When Nb on Mo's site beside an adatom of H in free-standing monolayer 2H-MoTe2 is calculated with r2SCAN+rVV10 (remark: the same atoms are lower as another defect; a lower bound, as the guest's own compounds aren't counted; not checked against measurements), the formation energy of the neutral defect in the Mo-rich limit, with Nb and H chemical potentials taken from bcc Nb and gaseous H$_{2}$ is -0.11 eV and the formation energy of the neutral defect in the Te-rich limit, with Nb and H chemical potentials taken from bcc Nb and gaseous H$_{2}$ is -0.77 eV. We ran RPBE//rev-vdW-DF2 on the reaction NH3* + O* → NH2* + OH* on Cu(111) (remark: a lower minimum lies just before the saddle) and found that its barrier height from the separately adsorbed reactants is 0.55 eV. When aqueous SiF3-OB(OH)2 (before any attack on the bond shown by the dash) is calculated with ωB97M-V/SMD//B3LYP-D4, the WBI(Si–O_leaving) is 0.75, the intrinsic atomic orbital partial charge on the central silicon atom is 2.17 e, the leaving O atom charge (IAO) is -0.89 e, the energy of the highest occupied molecular orbital is -12.099 eV and the LUMO energy (may be a diffuse state) is 0.491 eV. We ran HSE06+D3(BJ)//r2SCAN+rVV10 on a single Sb adatom on α-cristobalite SiO2(101) with 4.9 single silanols per nm² (no chemical reaction with the support) (remark: the same calculation in r2SCAN+rVV10 missed its lab check) and found that its E$_{b}$ = E$_{slab}$ + E$_{atom}$ − E$_{slab}$+atom is 0.30 eV. When an isolated system of one neutral niobium atom and one neutral silver atom (energy: CM frame, scattering: classical, potential: repulsive part, state: lowest found) is calculated with scalar-relativistic PBE0 (remark: not checked against measurements), the momentum-transfer cross section at 100 eV is 4.80 Å², the momentum-transfer cross section at 300 eV is 3.10 Å², the momentum-transfer cross section at 1000 eV is 1.80 Å² and the momentum-transfer cross section at 3000 eV is 0.968 Å². When S substituting for Mo at the coincidence interface of tetragonal MoSi2(110) with Ta-terminated WC-type TaN(0001) (one solute atom per 0.71 nm², matched at 4:9 surface cells, rotated by 0.1°, TaN strained by 2.8% and 2.5%) is calculated with RPBE (remark: the same calculation in r2SCAN missed its lab check; an idealized interface, with no sites tried inside the TaN; the conductor would break within itself first), the Rice-Wang change in work of separation per solute atom, solute on the TaN fracture surface (negative if embrittling) is -4.59 eV. We ran RPBE//r2SCAN+rVV10 on the etch step (*Ge)(*Si)SiCl2 + HCl(g) → (*Ge)SiCl3 + *SiH (HCl breaking the Si-Si back bond; once the site has reacted with 1 Cl2; Ge in place of one of the site's Si neighbours) on Si(100)-(2×1), with one Cl on each dimer atom (1.18 nm² cell) (remark: not checked against measurements; includes the strain of a crowded layer) and found that its initial-state adsorption energy E$_{ad}$ (negative for binding) is 0.05 eV and its ΔE$_{rxn}$ from isolated reactants to product is 0.58 eV. We ran r2SCAN-D4/SMD//B3LYP-D4 on the attack of aqueous HF on GeH(SiH$_{3}$)$_{2}$–H (molecular model of SiGe) with Ge–H bond rupture (3 more waters included explicitly, 1 mol dm⁻³ etchant, proceeds directly with no adduct) (remark: this method missed its lab check) and found that its Gibbs free energy of the reactant complex relative to the separated reactants at 25 °C is 30.2 kJ/mol, its ΔG(separated reactants → TS) at 25 °C for Ge–H rupture accompanied by Ge–F formation and 4 H transfers is 130.9 kJ/mol and its Gibbs free energy of the product complex relative to the separated reactants at 25 °C is 26.0 kJ/mol. When slip by 1/3[-12-10] on (10-10) in AlN (P63mc) (between atomic planes 1.82 Å apart, under 3% tensile strain along the plane's normal, counting the work against that constant stress) is calculated with HSE06 on r2SCAN geometries (remark: not checked against measurements), the unstable stacking energy, atoms relaxed only perpendicular to the fault plane is 2540 mJ/m². When a free-standing 0.69 nm thick (110) film of Pt (Fm-3m) (5 atomic layers, 300 K, current along [1-10]) is calculated with r2SCAN on rescaled PBEsol geometries (remark: not checked against measurements), the width-normalized ballistic conductance is 17.6 G₀/nm, the Sharvin conductance per unit cross section G$_{Sh}$/A is 1.96 ×10¹⁵ S/m², the specific ballistic conductance (G/A) divided by its bulk value is 0.962 and the conductivity normalised by its bulk value at the same constant τ is 0.869. When the gas-phase dissociative electron attachment e⁻ + HiPr-amd → iPr-amd⁻ + H (parent molecule: N,N'-diisopropylacetamidine) is calculated with B2GP-PLYP-D3(BJ)//ωB97X-D3(BJ) (remark: not checked against measurements), the thermochemical threshold at 0 K is 2.11 eV. When the gas-phase reaction Si(SiMe3)Cl3 → SiCl3 + SiMe3 is calculated with r2SCAN-D4//PBE0-D3(BJ), the bond dissociation enthalpy, ΔH_298 is 318.8 kJ/mol. We ran rev-vdW-DF2//r2SCAN+rVV10 on the reaction WCl5 → WCl4* + Cl* at a full inhibitor layer of bis(dimethylamino)dimethylsilane (bound by SiMe2(NMe2)2 → SiC4H12N* + C2H6N*; 1.3 per nm²), less one molecule per cell, on bare W(110) slab (supercell area of 1.48 nm²) (remark: not checked against measurements; other bonds change too) and found that its ΔE$_{r}$ for forming the adsorbed products from the non-interacting reactants is -6.93 eV. When a $\mathrm{Ag_{Si}}$ center in tantalum disilicide (TaSi$_{2}$) (P6$_{2}$22) is calculated with PBEsol on r2SCAN geometries (remark: not checked against measurements), the dissolution energy of Ag with elemental bulk Ag and Si as reference states is 1.97 eV. When HCOO(ads) → CO$_{2}$(ads) + H(ads) on the Co(0001) surface is calculated with harmonic transition-state theory on RPBE//rev-vdW-DF2, the log10(k$_{1}$/s⁻¹), forward step, T = 200 °C is 3.2, the log10(k$_{1}$/s⁻¹), forward step, T = 300 °C is 4.9, the log10(k$_{1}$/s⁻¹), forward step, T = 400 °C is 6.1 and the log10 of the reverse rate constant in s⁻¹ at 300 °C, per site at unit coverages is 0.1. When the reaction Si-N + HF → Si-F + H-N of one molecule with one Si-N bond in a-SiCN:H (39 at.% H, Si$_{36}$N$_{22}$C$_{28}$H$_{54}$) (cleavage of one typical 1.73 Å bond between the attacked Si (bonded to 1 H, 3 N) and N (bonded to 3 Si, at 100° and 131° to the cleaved bond)) is calculated with r2SCAN on r2SCAN+rVV10 geometries (remark: barely checked against measurements; the glass is a bond-switching model; probably about 0.2 eV too low, to judge by coupled cluster on molecules; the attacked bond doesn't fully break; a higher saddle may lie on the way), the E$_{TS}$ (vs. free gas + empty glass) is 0.97 eV and the activation energy relative to the molecule's lowest-energy state next to the bond is 1.42 eV.